DFT-PBEsol run on TaNbW₂Mo₂ (Amm2, no. 38), (100) plane strained biaxially by -1.6% finished: longest Mo bond length in the first coordination shell = 3.216 Å, relative change in the (100) interplanar spacing = 1.279 %
DFT-PBE run on In₂GaAlS₆ (P6̄m2, no. 187), P = 0.5 GPa finished: computed minimum direct band gap = 0.452 eV